DFT results

DFT (r2SCAN) run on Y2Pt4InAl in P-3m1 finished: volume = 19 Å3/atom
DFT (r2SCAN) run on Y2ScIrGa3Ge2 in Amm2, No. 38 finished: volume = 19 Å3/atom
DFT (r2SCAN) run on Ca2Pd3Ge in R-3m finished: ωp = 4.20 eV, r.m.s. Fermi speed = 6.84 ×10⁵ m/s, product of resistivity and mean free path = 20.5 ×10⁻¹⁶ Ω m², minimum plasma frequency = 3.48 eV, largest principal value of ωp = 5.37 eV, resistivity scaling figure of merit ρλ for the best axis = 13.6 ×10⁻¹⁶ Ω m²
DFT (r2SCAN) run on Ca3Ag4Si2 in C2/m, No. 12 finished: C46 = 3.0 GPa